DFT results

With PBEsol, we obtain for AlCoRhNi [Pmmm] a net magnetic moment μ of 0.51 Bohr magnetons per atom.